Calculated properties

Compound & Space group & System & Theory & Density of electronic states g(E) within roughly 0.4 eV on either side of the Fermi level [states/eV per atom] \\
\hline
Ca2Pt4Zn3Ga & P-4m2, tetragonal & neutral platinum vacancy (site 2 of 3), 30-site supercell & r2SCAN+SOC & 0.341 \\
Hf2RhAl3 & R-3m, rhombohedral & germanium dopant on an aluminum site, with 8.33% germanium & r²SCAN & 0.668 \\